Relaxed structures from a DFT study of Be on Si's site at the 90° Shockley partial in Si (Fd-3m)

They can include metastable forms and reference structures, such as a clean host or a free molecule. Learned potentials proposed many of the starting structures, and made any amorphous part.

The defect in the dipole's cell (BeSi575, charge +2), relaxed in r2SCAN:
576
Lattice="18.8602 -18.9094 0.0129 21.0645 18.9094 -0.0214 0 0 15.3992" pbc="T T T"
Si 19.629 -16.149 0.014
Si 21.822 -15.348 0.017
Si 15.047 -13.018 0.011
Si 21.73 -12.987 0.012
Si 17.272 -12.215 0.012
Si 23.918 -12.157 0.011
Si 10.544 -9.876 0.014
Si 17.251 -9.847 0.011
Si 23.9 -9.811 0.008
Si 19.478 -9.057 0.009
Si 19.519 -6.693 0.011
Si 26.141 -6.681 0.003
Si 8.262 -5.886 0.009
Si 15.067 -5.903 0.005
Si 21.749 -5.9 0.007
Si 28.354 -5.907 0.024
Si 28.42 -3.557 0.037
Si 34.813 -3.649 -0.001
Si 15.169 -3.535 0.005
Si 21.865 -3.538 0.009
Si 3.682 -2.757 0.018
Si 17.443 -2.76 0.005
Si 24.102 -2.744 0.001
Si 17.743 -0.409 0.014
Si 1.076 0.395 0.024
Si 19.982 0.394 -0.005
Si 20.26 2.746 0.007
Si 33.975 2.664 0.002
Si 7.335 2.791 0.001
Si 13.741 2.892 0.017
Si 29.306 3.432 0.039
Si 22.507 3.542 0.006
Si 36.191 3.522 -0.003
Si 15.95 3.603 0.007
Si 29.347 5.828 0.024
Si 16.013 5.94 0.011
Si 22.617 5.903 0.005
Si 31.593 6.628 -0.001
Si 18.224 6.705 0.003
Si 24.86 6.679 0.007
Si 24.894 9.048 0.003
Si 11.641 9.069 -0.009
Si 18.25 9.053 0.006
Si 13.847 9.831 0.025
Si 20.458 9.845 -0.001
Si 27.128 9.829 0.014
Si 20.425 12.204 -0.003
Si 27.105 12.205 0.001
Si 16.028 12.93 -0.006
Si 22.635 12.993 -0.005
Si 22.535 15.354 -0.009
Si 18.109 16.13 -0.016
Si 30.618 -2.765 0.149
Si 3.341 -0.398 0.078
Si 7.628 0.427 0.072
Si 13.826 12.166 0.059
Si 13.349 0.609 0.264
Si 31.214 -0.5 0.662
Si 11.133 0.614 1.256
Si 33.368 -0.608 1.705
Si 11.721 -3.43 1.806
Si 10.574 2.866 1.76
Si 16.302 -16.153 1.934
Si 18.51 -15.352 1.939
Si 18.407 -12.992 1.934
Si 25.018 -12.956 1.922
Si 13.884 -12.264 1.935
Si 20.618 -12.201 1.933
Si 13.886 -9.87 1.928
Si 20.591 -9.841 1.932
Si 27.186 -9.812 1.908
Si 16.125 -9.068 1.937
Si 29.405 -9.085 1.926
Si 9.429 -9.047 1.941
Si 22.801 -9.041 1.933
Si 29.405 -6.764 1.935
Si 16.165 -6.69 1.94
Si 22.837 -6.687 1.933
Si 9.436 -6.641 1.929
Si 18.412 -5.91 1.936
Si 25.053 -5.902 1.926
Si 11.688 -5.829 1.868
Si 4.835 -3.534 1.947
Si 18.524 -3.544 1.941
Si 25.153 -3.548 1.93
Si 33.761 -2.898 1.94
Si 20.775 -2.752 1.929
Si 14.058 -2.705 1.909
Si 21.055 -0.398 1.915
Si 27.635 -0.417 1.893
Si 23.327 0.392 1.865
Si 37.676 0.395 1.894
Si 23.615 2.744 1.924
Si 4.069 2.762 1.932
Si 16.965 2.753 1.938
Si 32.713 3.37 1.924
Si 19.19 3.541 1.933
Si 25.901 3.497 1.924
Si 6.224 3.609 1.904
Si 12.708 3.73 1.921
Si 32.71 5.788 1.918
Si 19.297 5.898 1.93
Si 25.983 5.873 1.925
Si 12.73 6.038 1.931
Si 14.946 6.739 1.934
Si 21.52 6.694 1.928
Si 8.339 6.772 1.862
Si 28.264 9.031 1.938
Si 14.952 9.068 1.946
Si 21.558 9.056 1.928
Si 17.155 9.841 1.931
Si 23.782 9.845 1.925
Si 17.122 12.184 1.932
Si 23.759 12.212 1.923
Si 19.314 12.986 1.922
Si 25.982 13.008 1.925
Si 19.209 15.341 1.915
Si 21.398 16.143 1.912
Si 21.059 18.501 1.911
Si 31.593 -5.981 2.011
Si 27.368 -2.772 1.957
Si 7.06 -2.707 1.955
Si 14.53 -0.376 2.011
Si 4.475 0.413 1.997
Si 16.748 0.397 1.962
Si 30.364 2.646 2.024
Si 28.243 6.633 1.961
Si 31.573 -3.647 2.081
Si 6.788 -0.341 2.105
Si 29.836 0.331 2.336
Si 11.233 -0.344 3.463
Si 34.277 0.344 3.695
Si 9.465 3.684 3.695
Si 26.087 -9.065 3.839
Si 12.773 -9.035 3.845
Si 12.792 -6.636 3.824
Si 24.082 -2.754 3.849
Si 10.662 -2.652 3.753
Si 24.305 -0.398 3.827
Si 36.575 -0.415 3.792
Si 1.087 0.402 3.838
Si 26.522 0.376 3.778
Si 33.976 2.706 3.825
Si 13.681 2.781 3.828
Si 22.517 3.539 3.847
Si 36.201 3.531 3.832
Si 22.627 5.906 3.85
Si 9.444 6.009 3.765
Si 24.871 6.688 3.845
Si 24.911 9.064 3.846
Si 20.417 12.195 3.847
Si 27.148 12.255 3.846
Si 22.625 12.985 3.845
Si 22.518 15.345 3.838
Si 18.113 16.146 3.84
Si 19.633 -16.146 3.865
Si 21.825 -15.345 3.867
Si 15.055 -13.012 3.855
Si 21.723 -12.991 3.86
Si 17.279 -12.216 3.859
Si 23.919 -12.194 3.856
Si 10.545 -9.874 3.861
Si 17.256 -9.849 3.857
Si 23.885 -9.847 3.855
Si 19.482 -9.062 3.856
Si 19.521 -6.699 3.857
Si 26.095 -6.736 3.852
Si 28.31 -6.03 3.855
Si 15.054 -5.874 3.863
Si 21.745 -5.904 3.855
Si 8.325 -5.806 3.863
Si 28.335 -3.722 3.866
Si 34.822 -3.618 3.886
Si 15.13 -3.497 3.87
Si 21.856 -3.545 3.853
Si 8.313 -3.39 3.853
Si 3.658 -2.765 3.861
Si 17.424 -2.746 3.866
Si 3.324 -0.405 3.864
Si 17.727 -0.395 3.924
Si 13.431 0.423 3.903
Si 19.998 0.392 3.872
Si 20.27 2.747 3.857
Si 26.984 2.705 3.879
Si 7.29 2.893 3.856
Si 15.898 3.551 3.857
Si 29.35 5.827 3.914
Si 15.989 5.904 3.86
Si 31.603 6.631 3.851
Si 18.206 6.681 3.853
Si 11.639 6.775 3.852
Si 18.24 9.033 3.852
Si 11.636 9.096 3.859
Si 13.853 9.827 3.873
Si 20.448 9.835 3.851
Si 27.149 9.864 3.854
Si 13.838 12.154 3.903
Si 16.026 12.951 3.865
Si 30.469 -2.856 4.026
Si 29.318 3.43 3.973
Si 7.698 0.603 4.122
Si 29.906 -0.61 4.544
Si 9.903 0.605 5.123
Si 27.695 -0.605 5.533
Si 10.441 2.851 5.628
Si 11.712 -3.438 5.739
Si 33.417 -0.429 5.713
Si 37.704 0.398 5.707
Si 8.351 6.75 5.714
Si 21.102 18.511 5.744
Si 16.289 -16.154 5.784
Si 18.5 -15.358 5.79
Si 18.402 -12.996 5.788
Si 25.014 -12.943 5.796
Si 13.933 -12.209 5.781
Si 20.613 -12.209 5.787
Si 13.911 -9.833 5.769
Si 20.581 -9.85 5.786
Si 27.19 -9.825 5.761
Si 16.145 -9.051 5.781
Si 22.79 -9.059 5.779
Si 29.398 -9.06 5.794
Si 9.429 -9.049 5.788
Si 16.18 -6.682 5.779
Si 22.818 -6.709 5.783
Si 29.398 -6.737 5.803
Si 9.436 -6.648 5.785
Si 31.604 -5.995 5.841
Si 18.424 -5.907 5.781
Si 25.028 -5.939 5.776
Si 11.683 -5.835 5.763
Si 25.095 -3.602 5.781
Si 4.818 -3.548 5.779
Si 18.537 -3.546 5.782
Si 27.302 -2.888 5.771
Si 20.787 -2.752 5.78
Si 33.708 -2.792 5.782
Si 7.031 -2.708 5.77
Si 14.02 -2.699 5.818
Si 21.071 -0.399 5.793
Si 4.308 0.406 5.82
Si 16.592 0.403 5.848
Si 23.307 0.405 5.773
Si 16.951 2.747 5.786
Si 4.069 2.773 5.782
Si 23.6 2.757 5.782
Si 19.185 3.532 5.777
Si 25.87 3.533 5.779
Si 32.853 3.51 5.783
Si 6.231 3.629 5.8
Si 12.654 3.583 5.755
Si 12.698 5.93 5.764
Si 19.295 5.894 5.778
Si 25.97 5.9 5.779
Si 32.777 5.882 5.773
Si 14.911 6.698 5.782
Si 21.521 6.685 5.774
Si 28.224 6.673 5.805
Si 14.934 9.04 5.796
Si 21.557 9.05 5.774
Si 28.256 9.056 5.785
Si 17.147 9.81 5.776
Si 23.782 9.835 5.772
Si 17.126 12.152 5.773
Si 23.754 12.203 5.768
Si 19.312 12.984 5.77
Si 25.976 12.996 5.769
Si 19.219 15.344 5.764
Si 21.409 16.146 5.765
Si 31.58 -3.674 5.896
Si 6.52 -0.374 5.882
Si 14.268 -0.337 5.949
Si 30.628 2.686 5.881
Si 31.237 0.38 6.172
Si 9.81 -0.376 7.309
Si 26.777 0.344 7.543
Si 10.411 -2.683 7.596
Si 24.461 -0.402 7.644
Si 34.517 0.372 7.601
Si 9.461 3.676 7.587
Si 9.435 6 7.643
Si 19.628 -16.149 7.719
Si 21.821 -15.35 7.72
Si 15.061 -12.998 7.713
Si 21.727 -12.988 7.714
Si 17.283 -12.205 7.715
Si 23.916 -12.16 7.712
Si 10.547 -9.866 7.715
Si 17.256 -9.837 7.712
Si 23.895 -9.815 7.709
Si 12.782 -9.055 7.697
Si 19.482 -9.053 7.711
Si 26.104 -9.033 7.686
Si 12.814 -6.67 7.675
Si 19.52 -6.689 7.713
Si 26.13 -6.691 7.703
Si 8.263 -5.886 7.709
Si 15.07 -5.899 7.706
Si 21.748 -5.899 7.709
Si 28.343 -5.923 7.723
Si 28.392 -3.578 7.731
Si 34.814 -3.637 7.676
Si 8.186 -3.511 7.698
Si 15.171 -3.532 7.706
Si 21.861 -3.537 7.713
Si 3.683 -2.757 7.72
Si 17.445 -2.759 7.707
Si 24.096 -2.747 7.704
Si 17.747 -0.408 7.718
Si 36.723 -0.412 7.658
Si 1.075 0.396 7.734
Si 19.988 0.393 7.702
Si 20.26 2.746 7.708
Si 27.021 2.705 7.666
Si 34.005 2.705 7.712
Si 7.334 2.791 7.701
Si 13.74 2.892 7.717
Si 29.326 3.447 7.733
Si 22.506 3.541 7.705
Si 36.216 3.545 7.703
Si 15.949 3.604 7.706
Si 29.355 5.84 7.715
Si 16.012 5.941 7.709
Si 22.617 5.903 7.704
Si 31.605 6.643 7.697
Si 11.641 6.744 7.684
Si 18.225 6.704 7.702
Si 24.859 6.681 7.704
Si 24.893 9.05 7.702
Si 11.64 9.068 7.693
Si 18.25 9.051 7.704
Si 13.849 9.827 7.722
Si 20.458 9.846 7.699
Si 27.128 9.833 7.712
Si 20.426 12.205 7.696
Si 27.105 12.208 7.7
Si 16.028 12.937 7.685
Si 22.636 12.994 7.695
Si 22.536 15.356 7.693
Si 18.11 16.133 7.684
Si 3.34 -0.397 7.783
Si 7.625 0.427 7.771
Si 13.83 12.16 7.754
Si 30.605 -2.847 7.856
Si 13.349 0.609 7.964
Si 31.152 -0.603 8.348
Si 11.133 0.614 8.955
Si 33.348 -0.614 9.358
Si 11.721 -3.429 9.506
Si 10.573 2.866 9.46
Si 16.303 -16.153 9.645
Si 18.51 -15.351 9.645
Si 18.408 -12.991 9.639
Si 25.018 -12.954 9.623
Si 13.886 -12.26 9.637
Si 20.618 -12.2 9.637
Si 13.887 -9.867 9.629
Si 20.592 -9.839 9.634
Si 27.186 -9.811 9.609
Si 16.127 -9.067 9.639
Si 29.404 -9.084 9.628
Si 9.43 -9.046 9.643
Si 22.802 -9.039 9.635
Si 29.406 -6.761 9.637
Si 16.166 -6.689 9.642
Si 22.839 -6.685 9.635
Si 9.436 -6.641 9.63
Si 18.413 -5.909 9.638
Si 25.056 -5.899 9.627
Si 11.688 -5.829 9.57
Si 4.835 -3.534 9.649
Si 18.525 -3.543 9.644
Si 25.156 -3.545 9.632
Si 33.76 -2.903 9.616
Si 20.777 -2.751 9.634
Si 14.058 -2.705 9.609
Si 21.066 -0.398 9.624
Si 27.63 -0.413 9.581
Si 23.343 0.39 9.578
Si 37.685 0.395 9.623
Si 23.619 2.744 9.62
Si 4.069 2.763 9.634
Si 16.964 2.754 9.637
Si 32.721 3.38 9.629
Si 19.19 3.541 9.633
Si 25.905 3.497 9.612
Si 6.224 3.61 9.605
Si 12.708 3.729 9.621
Si 32.712 5.795 9.619
Si 19.297 5.898 9.631
Si 25.983 5.874 9.619
Si 12.73 6.037 9.632
Si 14.946 6.739 9.634
Si 21.52 6.694 9.628
Si 8.339 6.773 9.563
Si 28.263 9.034 9.634
Si 14.952 9.067 9.646
Si 21.558 9.056 9.627
Si 17.156 9.839 9.626
Si 23.782 9.845 9.625
Si 17.122 12.181 9.622
Si 23.758 12.212 9.623
Si 19.314 12.986 9.621
Si 25.982 13.008 9.626
Si 19.21 15.339 9.612
Si 21.398 16.143 9.615
Si 21.065 18.501 9.629
Si 31.602 -6.006 9.715
Si 27.373 -2.768 9.658
Si 7.061 -2.708 9.656
Si 14.53 -0.376 9.711
Si 4.476 0.414 9.7
Si 16.748 0.398 9.663
Si 30.37 2.67 9.716
Si 28.242 6.636 9.652
Si 31.585 -3.682 9.786
Si 6.788 -0.341 9.806
Si 29.825 0.363 9.992
Si 11.232 -0.344 11.162
Si 34.192 0.294 11.41
Si 9.466 3.684 11.395
Si 12.77 -9.041 11.547
Si 26.1 -9.045 11.54
Si 12.791 -6.64 11.525
Si 10.661 -2.652 11.454
Si 24.344 -0.4 11.54
Si 36.533 -0.431 11.497
Si 1.097 0.404 11.545
Si 26.578 0.374 11.5
Si 33.948 2.665 11.536
Si 13.681 2.781 11.528
Si 22.521 3.539 11.545
Si 36.178 3.51 11.537
Si 22.628 5.905 11.549
Si 9.445 6.01 11.466
Si 24.873 6.685 11.543
Si 24.91 9.062 11.545
Si 20.417 12.193 11.546
Si 27.148 12.253 11.546
Si 22.625 12.984 11.545
Si 22.518 15.343 11.539
Si 18.11 16.14 11.537
Si 19.637 -16.145 11.568
Si 21.828 -15.341 11.569
Si 15.041 -13.03 11.558
Si 21.729 -12.985 11.562
Si 17.268 -12.225 11.562
Si 23.925 -12.184 11.557
Si 10.543 -9.881 11.564
Si 17.252 -9.857 11.559
Si 23.897 -9.834 11.556
Si 19.479 -9.064 11.558
Si 19.522 -6.7 11.558
Si 26.119 -6.707 11.553
Si 28.338 -5.986 11.557
Si 15.052 -5.877 11.564
Si 21.748 -5.902 11.557
Si 8.325 -5.807 11.563
Si 28.385 -3.66 11.57
Si 34.823 -3.633 11.564
Si 15.129 -3.498 11.571
Si 21.862 -3.544 11.557
Si 8.312 -3.391 11.554
Si 3.658 -2.766 11.563
Si 24.092 -2.752 11.552
Si 17.422 -2.746 11.568
Si 3.329 -0.405 11.569
Si 17.727 -0.395 11.624
Si 13.429 0.423 11.603
Si 19.999 0.392 11.575
Si 20.272 2.747 11.556
Si 26.982 2.716 11.57
Si 7.291 2.894 11.556
Si 15.898 3.551 11.557
Si 29.342 5.829 11.605
Si 15.989 5.905 11.56
Si 31.595 6.621 11.553
Si 18.206 6.683 11.552
Si 11.639 6.775 11.552
Si 18.239 9.035 11.551
Si 11.636 9.096 11.56
Si 13.855 9.82 11.578
Si 20.447 9.834 11.551
Si 27.15 9.861 11.553
Si 13.841 12.144 11.61
Si 16.028 12.94 11.556
Si 30.536 -2.789 11.718
Si 29.302 3.433 11.669
Si 7.7 0.603 11.822
Si 30.107 -0.476 12.21
Si 9.904 0.605 12.823
Si 27.821 -0.557 13.257
Si 10.442 2.851 13.327
Si 11.711 -3.439 13.439
Si 33.257 -0.539 13.4
Si 37.686 0.388 13.397
Si 8.353 6.754 13.414
Si 21.093 18.508 13.44
Si 16.281 -16.164 13.482
Si 18.493 -15.361 13.489
Si 18.4 -13 13.487
Si 25.018 -12.939 13.495
Si 13.899 -12.254 13.482
Si 20.613 -12.207 13.487
Si 13.892 -9.863 13.47
Si 20.586 -9.847 13.485
Si 27.194 -9.819 13.461
Si 9.427 -9.053 13.488
Si 16.131 -9.07 13.48
Si 29.4 -9.054 13.492
Si 22.796 -9.05 13.479
Si 9.434 -6.651 13.485
Si 16.172 -6.696 13.478
Si 22.831 -6.698 13.483
Si 29.402 -6.728 13.504
Si 31.607 -5.988 13.544
Si 18.418 -5.914 13.48
Si 25.045 -5.916 13.477
Si 11.681 -5.837 13.463
Si 18.534 -3.552 13.481
Si 25.13 -3.574 13.481
Si 4.819 -3.55 13.479
Si 20.786 -2.754 13.48
Si 27.346 -2.838 13.477
Si 33.736 -2.835 13.48
Si 7.031 -2.709 13.47
Si 14.018 -2.7 13.518
Si 21.076 -0.402 13.492
Si 4.315 0.408 13.521
Si 16.589 0.403 13.546
Si 23.318 0.401 13.474
Si 16.952 2.747 13.485
Si 4.073 2.774 13.481
Si 23.6 2.755 13.481
Si 32.773 3.4 13.486
Si 19.186 3.534 13.476
Si 25.87 3.53 13.48
Si 6.233 3.632 13.499
Si 12.655 3.583 13.454
Si 32.73 5.813 13.474
Si 12.699 5.929 13.464
Si 19.295 5.895 13.478
Si 25.968 5.897 13.479
Si 14.912 6.696 13.484
Si 21.522 6.685 13.473
Si 28.223 6.665 13.508
Si 14.935 9.037 13.5
Si 21.557 9.049 13.474
Si 28.255 9.05 13.485
Si 17.145 9.811 13.476
Si 23.782 9.833 13.472
Si 17.124 12.153 13.473
Si 23.754 12.201 13.468
Si 19.31 12.98 13.47
Si 25.976 12.993 13.469
Si 19.214 15.338 13.463
Si 21.404 16.144 13.464
Si 31.577 -3.661 13.603
Si 6.524 -0.374 13.582
Si 14.266 -0.338 13.648
Si 30.487 2.546 13.573
Be 31.237 0.422 13.98
Si 9.812 -0.376 15.009
Si 26.801 0.348 15.248
Si 10.411 -2.684 15.296
Si 24.474 -0.402 15.343
Si 36.683 -0.423 15.331
Si 34.441 0.324 15.262
Si 9.461 3.677 15.286
Si 9.436 6.001 15.342
Si 12.778 -9.063 15.395
Si 26.109 -9.025 15.385
Si 12.812 -6.675 15.373
Si 8.186 -3.512 15.397
Si 27.007 2.709 15.38
Si 11.642 6.745 15.382
